First-principles data

PBE0-D3(BJ) run on gas-phase reaction Bi(SiMe3)3 → Bi(SiMe3)2 + SiMe3 finished: Bi-Si bond distance to the departing ligand in the reactant complex = 2.651 Å, total Wiberg-Mayer bond order to the leaving ligand = 0.93, relaxed force constant of the bond that breaks = 120 N/m, Bader charge of the leaving ligand in the reactant = 0.10 e, bond snapping energy (electronic, unrelaxed fragments) = 255 kJ mol⁻¹